DFT results

Task: estimate the r2SCAN with half a core hole result for an O atom (neighbours Ga at 1.96 Å (which has 5 O), Zn at 1.96 Å (4 O), Ga at 2.02 Å (5 O), Zn at 2.09 Å (5 O)) in amorphous InGaZnO4 (defect-free, quenched sample 6, 1 eV broadening, energy scale calibrated to ZnO's measured peak) (remark: such values missed their lab check; a learned potential made the glass).
Answer: O K-edge onset energy (σ = 0.25 Mb) 532.40 eV, O K-edge XAS intensity-weighted average energy (IWAE, 528–548 eV) 539.11 eV, location of the 1st of 3 maxima in the O K-edge absorption cross-section 535.3 eV, O K-edge XAS peak position (peak 2 of 3) 539.3 eV and energy position of peak 3 of 3 in the O K-edge absorption spectrum 547.1 eV